Simulation summary

crystal & functional & remark & energy relative to the bulk wurtzite (P63mc) phase [meV per cation] \\
\hline
bulk body-centred tetragonal (P42/mnm) AlN & one-shot HSE06 on r²SCAN+rVV10 orbitals and geometries & not checked against measurements & 66.6 \\